Simulation summary

Task: estimate the HSE06 result for Rb2CdSiSe4 (I-42m).
Answer: calculated smallest valence-to-conduction band separation at the same k-point 3.43 eV and calculated band gap with SOC 3.30 eV

Task: estimate the r2SCAN+rVV10 result for TiMnAs (P-62m).
Answer: crystallographic density D_x 6.78 g/cm3, decomposition energy (negative if stable) 25 meV per atom, crystal binding energy relative to isolated atoms 4.58 eV/atom and N(E_F) 0.52 per eV per atom

Task: estimate the r2SCAN0 result for Hf7CeO16 (#225).
Answer: cell volume per atom 10.9 A^3/atom

Q: What does r2SCAN+rVV10 give for the (10-13) surface of Ti3NiZn2 (P-3m1)?
A: The surface energy is 2.16 J m-2.